HSE06 on r2SCAN geometries predicts that a Zn atom (bonded to 4 O at 1.90 to 2.02 Å) in amorphous In-Ga-Zn oxide (In:Ga:Zn = 1:1:4) (defect-free, quenched sample 1) (remark: such values missed their lab check; a learned potential made the glass) has an electric quadrupole interaction constant C_Q(⁶⁷Zn) of -18.6 MHz.
HSE06 on r2SCAN geometries predicts that a Zn atom (bonded to 4 O; 3.31 Å from the defect) at an O vacancy holding two H (charge 0; as two H on metals; the missing O was bonded to 2 Ga and 1 Zn; nearest metals Ga at 1.9 Å, Ga at 2.0 Å, Zn at 2.2 Å, Ga at 3.1 Å and Ga at 3.2 Å) in amorphous In-Ga-Zn-O (In:Ga:Zn = 1:3:2) (remark: such values missed their lab check; a learned potential made the glass) has an electric quadrupole interaction constant C_Q(⁶⁷Zn) of -18.3 MHz.
r2SCAN predicts that a Zn atom (bonded to 4 O at 1.89 to 2.02 Å) in amorphous In-Ga-Zn-O (In:Ga:Zn = 2:2:1) (pristine structure from quench run 3) (remark: such values missed their lab check; a learned potential made the glass) has an electric quadrupole interaction constant C_Q(⁶⁷Zn) of -25.3 MHz and a quadrupole asymmetry parameter η of 0.36.
r2SCAN gives a Zn atom (bonded to 4 O; 3.19 Å from the defect) at an O vacancy (charge +2; the missing O was bonded to 1 In, 1 Ga and 1 Zn; nearest metals Zn at 2.3 Å, In at 2.6 Å, Ga at 2.7 Å, Zn at 3.2 Å and In at 3.4 Å) in non-crystalline InGaZnO₄ (remark: such values missed their lab check; a learned potential made the glass; the sign means little, as η is near 1) an electric quadrupole interaction constant C_Q(⁶⁷Zn) of 23.5 MHz and a quadrupole asymmetry parameter η of 0.96.
r2SCAN gives a Zn atom (bonded to 4 O; to 5 O without the defect; 2.57 Å from the defect) at an O vacancy holding one H (charge -1; as H on metal; the missing O was bonded to 1 Ga and 2 Zn; nearest metals Zn at 1.6 Å, Ga at 1.6 Å, Zn at 2.2 Å, Zn at 2.6 Å and In at 3.3 Å) in amorphous In-Ga-Zn-O (In:Ga:Zn = 2:1:1) (remark: such values missed their lab check; a learned potential made the glass; the structure isn't a minimum in HSE06; it may ionize in a larger cell; metals trap two of the electrons, and in HSE06 such forms are almost never as stable as charge +1) an electric quadrupole interaction constant C_Q(⁶⁷Zn) of -20.4 MHz and a quadrupole asymmetry parameter η of 0.51.
LAK on r2SCAN geometries gives a Zn atom (bonded to 4 O at 1.92 to 2.04 Å) in amorphous In-Ga-Zn-O (In:Ga:Zn = 1:1:2) (pristine structure from quench run 1) (remark: such values missed their lab check; a learned potential made the glass) an electric quadrupole interaction constant C_Q(⁶⁷Zn) of -15.6 MHz.
HSE06 on r2SCAN geometries gives a Zn atom (bonded to 4 O; 3.70 Å from the defect) at interstitial H (charge -1; as a hydroxyl; nearest metals Zn at 2.2 Å, Zn at 2.4 Å, In at 2.6 Å, In at 2.6 Å and In at 2.7 Å) in a-In-Zn-O (cation ratio In:Zn = 1:1) (remark: such values missed their lab check; a learned potential made the glass; metals trap two of the electrons, and in HSE06 such forms are almost never as stable as charge +1; includes a lasting rearrangement of the glass) an electric quadrupole interaction constant C_Q(⁶⁷Zn) of 12.0 MHz.
r2SCAN predicts that a Zn atom (bonded to 4 O and 1 H; to 4 O without the defect; 1.89 Å from the defect) at interstitial H (charge -1; as H on metal; nearest metals Zn at 1.7 Å, Zn at 1.9 Å, Ga at 2.4 Å, Ga at 3.2 Å and Zn at 3.3 Å) in a-Ga-Zn-O (cation ratio Ga:Zn = 1:1) (remark: such values missed their lab check; a learned potential made the glass; usually not the lowest form at this charge) has an electric quadrupole interaction constant C_Q(⁶⁷Zn) of -16.2 MHz and a quadrupole asymmetry parameter η of 0.81.